First-principles data

TASK run on regular Hf atom (as a self-trapping site) near the interface of amorphous HfO2 on amorphous InGaZn4O7, 0.6 Å from interface 1 in a-HfO2, coordinated by 5 O (remark: one site in one model; shallow levels aren't counted) finished: stable defect charge from VBM to CBM of amorphous InGaZn4O7 = 0.00 e